Computed values

Compound; Space group; Case; Functional; Remark; Work function Φ [eV]
monoclinic CIrS₄(010) surface; P2₁/c; 8.5 Å thick film; DFT-PBEsol; -; 4.99
tetragonal silver(II) oxide(001) surface; -; 9.2 Å thick film; DFT-PBEsol; -; 5.05
orthorhombic CHf₂NTi₂(010) surface; Cmmm; 15.3 Å thick film; rev-vdW-DF2; -; 3.55
rhombohedral Pb₅SeTe₄(11-20) surface; R-3m; 6.8 Å thick film; DFT-PBEsol; doubtful; 4.45